Simulation summary

Compound & Symmetry & Functional & Largest screened d-shell local moment in the paramagnetic phase [μ_B] & max. d-shell μ_inst [μ_B] \\
\hline
Ca2NiTe4O10Cl2 & P-1 & PBEsol+DMFT & 1.849 & 1.891 \\